Calculated properties

Q: What does PET-MAD, by classical dynamics give for rhombohedral Ca<sub>2</sub>LaNbO<sub>6</sub> in R3, no. 146 (element: O, temperature: 1200, vacancies: 2) (remark: an upper limit)?
A: The log10 of the O tracer diffusion coefficient (or its upper bound) at 1200 K with 2% O vacancies, from MD with a universal interatomic potential is -6.32 cm²/s and the base-10 logarithm of the oxygen ion conductivity (or its upper limit) at 1200 K with 2% vacancies on the oxygen sublattice from molecular dynamics using a universal machine-learning potential is -0.86 S/cm.

Q: What does PET-MAD, by classical dynamics give for Ba3TiO5 in P63mc (element: O, temperature: 1200, vacancies: 2) (remark: an upper limit)?
A: The log10 of the O tracer diffusion coefficient (or its upper bound) at 1200 K with 2% O vacancies, from MD with a universal interatomic potential is -7.22 cm²/s and the base-10 logarithm of the oxygen ion conductivity (or its upper limit) at 1200 K with 2% vacancies on the oxygen sublattice from molecular dynamics using a universal machine-learning potential is -2.00 S/cm.

Task: estimate the PET-MAD, by classical dynamics result for BaTa2O6 in Fm-3m (element: O, temperature: 1200, vacancies: 2) (remark: an upper limit).
Answer: log10 of the O tracer diffusion coefficient (or its upper bound) at 1200 K with 2% O vacancies, from MD with a universal interatomic potential -7.73 cm²/s and base-10 logarithm of the oxygen ion conductivity (or its upper limit) at 1200 K with 2% vacancies on the oxygen sublattice from molecular dynamics using a universal machine-learning potential -2.21 S/cm

Task: estimate the PET-MAD, by classical dynamics result for cubic double perovskite Ba<sub>2</sub>BiSbO<sub>6</sub> (element: O, temperature: 1200, vacancies: 2) (remark: an upper limit).
Answer: log10 of the O tracer diffusion coefficient (or its upper bound) at 1200 K with 2% O vacancies, from MD with a universal interatomic potential -6.64 cm²/s and base-10 logarithm of the oxygen ion conductivity (or its upper limit) at 1200 K with 2% vacancies on the oxygen sublattice from molecular dynamics using a universal machine-learning potential -1.77 S/cm